| Formula | Case | Theory | Remark | Reaction energy (negative = exothermic) [eV] |
|---|---|---|---|---|
| near-interface oxygen vacancy in a-SiO$_2$/a-InGaZnO$_4$ | 3.1 Å into the amorphous InGaZnO4 from interface 2, total charge +2, reaction: H in the O vacancy + H on a nearby anion → the vacancy + H2 | HSE06 hybrid DFT | one path at one site in one model; the H2 is bound to the site; the end is hardly a minimum; the reactants have a lower arrangement; not checked against measurements | 1.10 |